Calculated properties

a mean-field microkinetic model on optB88-vdW//rev-vdW-DF2 (worse than guessing on published processes) run on thermal ALD of Cu on Cu(111) from Cu(P(CH3)3)(acac), then NH3, doses: 10 Pa for 2 s then 100 Pa for 10 s, with 5 s purges, acac: acetylacetonate (remark: this model missed its lab check; the model has no sink for the precursor's carbon, so any that stays limits growth; no sign that the precursor is stable; near this end, growth that counts as self-limited may still rise with the dose) finished: upper edge of the ALD window within the scanned range of 50 to 400 °C = 175 °C